Crystal & Space group & Case & Method & Result \\
\hline
monoclinic MgBe2Te3 & Cc & start: r²SCAN & GW (G₀W₀@r2SCAN) & calculated bandgap 3.37 eV \\
(111) tetragonal Ni3Pd surface & I4/mmm & - & r2SCAN & WF 4.51 eV \\
larnite (Ca2SiO4) & - & - & HSE06 & calculated bandgap 6.65 eV \\
(023) orthorhombic Ti4AlN2 surface & Cmcm & - & r2SCAN & WF 3.61 eV \\
monoclinic Na2Sn2Se3 & C2/c & - & r2SCAN+rVV10 & formation energy -0.80 eV/atom \\
(100) cubic NiO surface & - & - & the study of adsorption in HSE06+D4 (starting from r2SCAN's structures) & H adsorption energy (HSE06+D4) 1.07 eV \\
tetragonal Sr2SnO4 & P4_2/ncm & - & r2SCAN & ρ 5.71 g cm⁻³; signed distance to the hull of all other phases (positive above) -11 meV per atom; cohesive energy (E_coh) 5.24 eV/atom \\
orthorhombic La4NiIr3 & Pmm2 & - & r2SCAN & ρ 10.38 g cm⁻³; signed distance to the hull of all other phases (positive above) 28 meV per atom; cohesive energy (E_coh) 5.88 eV/atom; N(EF) 0.44 per eV per atom \\
orthorhombic V4C3 & Cmmm & - & a search for other structures (r2SCAN, from learned potentials' guesses) & energy of the lowest-lying other polymorph found by crystal structure prediction with respect to the given structure -48 meV per atom \\
triclinic Sr3Ga4O9 & P-1 & Li in an interstitial position (Li_i) & the study of a defect (r2SCAN, against HSE06's band edges, with one trapped carrier's self-interaction removed) & defect formation energy at mid-gap under the most favorable growth conditions -0.49 eV; energy to form the interstitial from its elemental reservoir at a mid-gap Fermi level -1.75 eV \\
(110) monoclinic Ni3In2O8 surface & C2/m & - & r2SCAN & specific surface energy 1.13 J/m2 \\
(0001) trigonal La6Ir2Cu surface & P-31m & - & r2SCAN & specific surface energy 0.56 J/m2 \\